Q: What does DFT-r2SCAN give for a neutral Mo-on-Se antisite (site 9 of 10) in Ta3MoVSe10 (R3m) (45-atom cell, from the pure elements) (remark: doubtful: it includes the strain energy of another functional's geometry)?
A: The formation energy is 3.87 eV.

Q: What does AM05 give for the (1 1 0) surface of cesium rubidium telluride (CsRbTe3) (Cmc21) (13.7 Å thick film)?
A: The ionization potential is 3.66 eV.

Task: estimate the HSE06+D3 result for a freestanding sheet of palladium tin sulfide (PdSnS4) (P2/m) (2-layer stack).
Answer: electron affinity 5.26 eV

Q: What does MACE-MPA-0 (machine-learned potential) give for Cu substituting for Zn in Cd2HgZnTe4 (Amm2) (1 in 4)?
A: The substitution energy is 0.71 eV.

Q: What does MACE-MPA-0+D3(BJ) (machine-learned potential) give for substitutional platinum on the copper site in ordered CuBS1.5Se0.5 (C2) (1/8 substitution)?
A: The substitution energy is 0.85 eV.

Task: estimate the DFT-r2SCAN result for silver gold oxide (AgAu5O4) (C2/m).
Answer: mean distance from Ag to its 2 nearest neighbours 2.093 Å and mean distance from Au to its 2 nearest neighbours 2.018 Å

Task: estimate the DFT-HSE06 result for ordered Mg0.2Zn0.8Se0.8Te0.2 (Cm).
Answer: shortest distance between two atoms 2.461 Å

Task: estimate the DFT (LDA) result for InGaP2 (P4/mmm).
Answer: density of states within about 0.4 eV of the Fermi level 0.481 states/eV per atom